| compound | space group | system | measured | theory | remark | electron effective mass m* [m₀] |
|---|---|---|---|---|---|---|
| Hf3ZrS8 | R-3m, rhombohedral | +1.2% strain applied along the [1-100] axis | - | GLLB-SC | - | 0.54 |
| MgLu2SiSe6 | R-3, rhombohedral | - | - | vdW-DF-cx | - | 0.18 |
| In2CS | I-42d | - | - | DFT-LDA | - | 0.08 |
| CeNF | R-3m | +3.6% shear strain between [1-100] and [0001] | - | HSE06 hybrid DFT | doubtful | 4.67 |
| perovskite KNiF3 | Pm-3m | +1.5% biaxial strain in the (001) plane, other dimensions held | - | DFT (PBEsol) | doubtful | 2.25 |
| Mg2Cu3SbO6 | R-3c | - | - | DFT (PBEsol) | - | 0.69 |
| RuF2Br2 | Cmmm, orthorhombic | - | - | MS-PBEl | not the ground state | 2.05 |
| CdHg2Zn2S5 | R3m | at 8 GPa | - | DFT (PBEsol) | - | 0.08 |
| ZnMgAsO4F | C2/c, monoclinic | - | - | mBJ | - | 0.49 |
| wurtzite CdTe | P63mc, hexagonal | - | CdTe (F-43m): electron mass 0.096 m_e (298 K, density-of-states) | DFT (PBEsol) | - | 0.06 |
| C13H6S12 | P-1, triclinic | - | - | rVV10 | - | 2.16 |
| NaIrS2 | P-3m1, trigonal | - | - | r2SCAN meta-GGA | - | 0.41 |